Simulation summary

AgInTe2 (space group I-42d) by AMSET without the carriers' screening of phonons (r2SCAN's bands fitted to HSE06's, with spin-orbit coupling) => AMSET-calculated mobility at 600 K for an electron concentration of 10¹⁹ cm⁻³ 279 cm²/(V s)